Calculated properties

According to LAK on r2SCAN geometries, an O atom (neighbours Ga at 1.86 Å (which has 4 O), In at 2.07 Å (4 O), In at 2.23 Å (6 O); 2.83 Å from the defect) at an O vacancy (charge +1; the missing O was bonded to 1 In, 1 Ga and 2 Zn; nearest metals Ga at 1.8 Å, Zn at 2.0 Å, In at 2.3 Å, Zn at 2.6 Å and Ga at 3.5 Å) in underdense amorphous InGaZnO$_{4}$ of density 5.53 g/cm³ (remark: a learned potential made the glass; this form is never the stable one in HSE06) has an atomic s spin population ρ$_{s}$ in the PAW sphere of 0.007 electrons and a spin-up minus spin-down p occupancy of the atom's PAW sphere of 0.064 electrons.